First-principles data

With DFT-r2SCAN, we obtain for Rh3Zn [I4/mmm] an E_f of -0.20 eV per atom. With DFT-r2SCAN, we obtain for Mg₄P₆Rh₆Sc [Im3̄m] a computed bandgap of 0.00 eV. With r2SCAN+rVV10, we obtain for FI₂In [Cmcm] a principal EFG component Vzz at I of 77.11 10²¹ V/m², an EFG asymmetry parameter η at I of 0.07 and a highest ¹²⁷I nuclear quadrupole resonance (NQR) frequency of 384.5 MHz. Calculations on Cd₃La₂O₁₂Sn₃ [P1] with r2SCAN, averaged at 300 K yield an average effective mass of holes of 1.74 m0.